{"compound": "Pb4SeS3", "space_group": "Pm-3m", "method": "LDA", "enthalpy of mixing ΔH_mix from the Fm-3m end members PbS and PbSe [meV atom⁻¹]": 10.06}